Computed values

A Cl atom (in Cl4Ta; bonded to Ta; one of 2 alike) of reacted TaCl5 (split into Cl4Ta (on Hf and O) and Cl (on Hf)) on bare, unpassivated (001) surface of the monoclinic polymorph of HfO2 (surface coverage 0.95 nm⁻²) was studied in r2SCAN+rVV10 (remark: the surface is metastable, as it has a lower form; other products may be lower), where its r(Cl-Ta) equals 2.32 Å and its vertical distance above the highest heavy atom of the adsorbate-free surface equals 3.1 Å. Within r2SCAN+rVV10, a Cl atom (in Cl4Ta; bonded to Ta, and to Ta of the surface; one of 2 alike) of the adsorbed product of the step TaCl5 → TaCl4* + Cl* on bare (110)-oriented tantalum surface (surface coverage 0.81 nm⁻²) (remark: the product may have lower forms) is found to have a r(Cl-Ta) of 2.44 Å, an adsorbate–surface Cl–Ta bond length of 2.55 Å and a vertical distance above the highest heavy atom of the adsorbate-free surface of 2.7 Å.